First-principles data

[rev-vdW-DF2] CaSrAsI [Pmm2, No. 25]: directionally averaged hole effective mass (harmonic mean) = 0.859 m₀
[GGA-PBEsol] 24R-carborundum, ε_biax = +1% in the (0001) plane: directionally averaged hole effective mass (harmonic mean) = 0.614 m₀, strain energy per atom = 3.711 meV/atom, average in-plane stress (tensile positive) = 5.709 GPa; vs experimental value: unstrained SiC (phase not stated): hole mass 1 m_e (mean value)